Task: estimate the HSE06 + SOC result for Ge4Te3Se in R3m.
Answer: intrinsic electrical conductivity divided by the relaxation time at 300 K 0.0011 ×10¹⁸ per Ω m s, intrinsic electrical conductivity divided by the relaxation time at 600 K 0.17 ×10¹⁸ per Ω m s and intrinsic electrical conductivity divided by the relaxation time at 900 K 1.1 ×10¹⁸ per Ω m s

Task: estimate the r2SCAN + SOC result for kesterite-type copper zinc silicon selenide (remark: The undoped crystal's own electrons and holes change the coefficient by 10 μV/K or more up to 10¹⁸ per cm³ at 900 K, and the second set's often at heavier doping and lower temperature too. Those values hang on the gap, and on giving electrons and holes the same relaxation time. r2SCAN usually makes a gap too narrow. HSE06 gives these bands a gap of 1.87 eV).
Answer: σ_aa/τ at zero doping and T = 600 K 0.00012 ×10¹⁸ per Ω m s, σ_aa/τ at zero doping and T = 900 K 0.0086 ×10¹⁸ per Ω m s, undoped electrical conductivity over relaxation time along the c axis at 600 K 0.00012 ×10¹⁸ per Ω m s and undoped electrical conductivity over relaxation time along the c axis at 900 K 0.0086 ×10¹⁸ per Ω m s

Q: What does r2SCAN + SOC give for Ga2Te2S in Imm2?
A: The intrinsic electrical conductivity divided by the relaxation time at 900 K is 0.00040 ×10¹⁸ per Ω m s.

Task: estimate the r2SCAN + SOC result for RuAsP in Pmn2_1 (remark: The undoped crystal's own electrons and holes change the coefficient by 10 μV/K or more up to 10¹⁹ per cm³ at 600 K and up to 10²⁰ at 900 K, and the second set's often at heavier doping and lower temperature too. Those values hang on the gap, and on giving electrons and holes the same relaxation time. r2SCAN usually makes a gap too narrow. HSE06 gives these bands a gap of 0.95 eV).
Answer: intrinsic electrical conductivity divided by the relaxation time at 300 K 0.00028 ×10¹⁸ per Ω m s, intrinsic electrical conductivity divided by the relaxation time at 600 K 0.083 ×10¹⁸ per Ω m s and intrinsic electrical conductivity divided by the relaxation time at 900 K 0.77 ×10¹⁸ per Ω m s